DFT results

## Fe3Co4Si in I4/mmm
r2SCAN results
enthalpy of formation: -0.31 eV per atom

## ScVGe in I4/mmm, spin-unpolarized
r2SCAN results
enthalpy of formation: -0.64 eV per atom

## spinel Tm<sub>2</sub>MgS<sub>4</sub>
r2SCAN results
enthalpy of formation: -2.21 eV per atom

## PrFe<sub>2</sub>Ge<sub>2</sub> in I4/mmm
r2SCAN results
enthalpy of formation: -0.45 eV per atom

## LiLaSb in P63/mmc
r²SCAN+rVV10 results
enthalpy of formation: -1.07 eV per atom

## rutile ruthenium oxide
PBEsol results
enthalpy of formation: -1.11 eV per atom
observed: formation enthalpy = -305 kJ/mol (tetragonal, 298 K)

## Ta2S3 in P21/m
r²SCAN+rVV10 results
enthalpy of formation: -1.18 eV per atom

## MnFeGa<sub>2</sub> in P4/mmm
r2SCAN results
enthalpy of formation: -0.18 eV per atom

## Pt<sub>9</sub>Cu<sub>3</sub>B<sub>5</sub> in P-62m
r2SCAN results
enthalpy of formation: -0.25 eV per atom

## Be2GeSiN4 in I-4
r2SCAN results
enthalpy of formation: -1.06 eV per atom

## Hf<sub>15</sub>TaC<sub>8</sub>N<sub>8</sub> in P1
LDA results
enthalpy of formation: -1.58 eV per atom

## Zr<sub>15</sub>OsO<sub>32</sub> in P1
r2SCAN results
enthalpy of formation: -3.54 eV per atom

## GdCrO<sub>4</sub> (gadolinium chromate(V)) in I4<sub>1</sub>/amd
r2SCAN results
enthalpy of formation: -2.79 eV per atom

## Ba<sub>16</sub>Co<sub>15</sub>VO<sub>48</sub> in P-1
r²SCAN+U results
enthalpy of formation: -2.02 eV per atom

## Hf3ZrN2 in P63/mmc
r2SCAN results
enthalpy of formation: -1.32 eV per atom

## Sc<sub>2</sub>AlSi in Amm2
r²SCAN+rVV10 results
enthalpy of formation: -0.67 eV per atom

## Sb<sub>2</sub>(SeO<sub>3</sub>)<sub>3</sub> in P2<sub>1</sub>/c
HSE06 results
enthalpy of formation: -0.89 eV per atom

## ZrMoN<sub>2</sub> in Pnma
r2SCAN results
enthalpy of formation: -1.29 eV per atom

## Ti<sub>3</sub>SnO<sub>8</sub> in Cmmm
r2SCAN results
enthalpy of formation: -2.93 eV per atom

## RuIr in P-6m2
r2SCAN results
enthalpy of formation: -0.03 eV per atom

## SrCaZn in Pnma
r2SCAN results
enthalpy of formation: -0.15 eV per atom

## YAgTe<sub>2</sub> in P3m1
r²SCAN+rVV10 results
enthalpy of formation: -1.05 eV per atom

## Y<sub>11</sub>TaF<sub>36</sub> in C2
r2SCAN results
enthalpy of formation: -4.29 eV per atom

## Na<sub>8</sub>Tl<sub>7</sub>Ni<sub>8</sub>CoF<sub>48</sub> in P312
HSE06 results
enthalpy of formation: -2.32 eV per atom